Formula  Space group  Case  Theory  Remark  Result
clean Al(111) single-crystal surface  -  ordered monolayer of the amine C12H27N (R-NH2 → RNH2*, R = dodecyl), 4.15 molecules per nm², 2 per cell  optB88-vdW on rev-vdW-DF2 geometries  not checked against measurements; a thicker slab binds a little more weakly  reaction energy per molecule (from the uncoated surface and the gas, negative if favourable) -1.98 eV
bare, unpassivated (110) InAs  -  C atom (in C2H5; bonded to 3 H and C) of the adsorbed product of the step ZnEt2 → ZnEt* + Et*, coverage 0.64 per nm²  HSE06 ΔSCF on r2SCAN+rVV10 geometries  not checked against measurements; the product may have lower forms  core-level C 1s binding-energy shift (relative to C bonded to 3 H and C in gaseous ZnEt2) -1.34 eV
Ta4N5  I4/m  interstitial Ge  RPBE on r2SCAN geometries  not checked against measurements  solution energy (against bulk Ge) 4.96 eV
diamond-cubic Ge  Fd-3m  Si on Ge's site next to interstitial Li, at the measured lattice, charge +1  r2SCAN  such values missed their lab check; one k-point can split like atoms by about 0.3 eV  initial-state Ge 2p binding-energy shift from the perfect crystal (mean over 2 atoms 2.0 Å from the defect's centre) 0.34 eV; initial-state Ge 2p binding-energy shift from the perfect crystal (mean over 4 atoms 3.2 Å from the defect's centre) 0.33 eV; initial-state Ge 2p binding-energy shift from the perfect crystal (mean over 2 atoms 3.4 Å from the defect's centre) 0.16 eV; initial-state Ge 2p binding-energy shift from the perfect crystal (mean over 2 atoms 3.5 Å from the defect's centre) 0.35 eV; initial-state Ge 2p binding-energy shift from the perfect crystal (one atom 4.3 Å from the defect's centre) 0.31 eV; initial-state Ge 2p binding-energy shift from the perfect crystal (mean over 3 atoms 5.1 Å from the defect's centre) 0.16 eV
wz-ZnO with a cation-site Ca concentration of 25%  -  (0001) film at -2% biaxial strain, one quasi-random Zn36Ca12O48 cell, uniform polarization reversal through the layered hexagonal structure  PBEsol  the same calculation in r2SCAN+rVV10 missed its lab check; real films switch at far lower fields  intrinsic coercive field from the path's steepest slope (forward) 54.4 MV/cm; intrinsic coercive field from the path's steepest slope (backward) 52.1 MV/cm
amorphous InGaZnO4 with 6.9 OH per nm²  -  band of the O-H stretch of hydrogen-bonded OH bonded to two Zn (one mode per cell) at the reacting site after the step O-SiH3* + H2O → O-SiH2(OH)* + H2 (earlier: SiH3(NiPr2) binds at O-H and loses NiPr2 as HNiPr2), 1.2 nm² cell  PBEsol  not checked against measurements; one small patch, and a learned potential made the glass; the product may have lower forms; rough, from few k-points  infrared intensity (per cell, summed over both in-plane directions) 630 km/mol
Ga on Al's site near the interface of Al2O3 on GaN(0001)  -  4.9 Å into the amorphous Al2O3 from interface 2, the N face, (000-1), of GaN against Al2O3, at a site bonded to 5 O  TASK  one site in one model; includes a wider rearrangement of the stack; not converged with the cell's size; the same calculation in HSE06 missed its lab check  effective correlation energy U (charge -1) -1.69 eV
anatase TiO2 with 2 In for Ti and 1 W for Ti in 16 formula units  -  lowest arrangement found, stress-free, space group C2, the ideal anatase cell's axes a ≤ b, single domain at 0 K and fixed strain  LDA  the same calculation in r2SCAN+rVV10 missed its lab check; the cell is polar, so this may be a frozen ferroelectric's response  mean static permittivity 66.6; static permittivity along a 88.3; static permittivity along b 88.3; static permittivity along c 23.1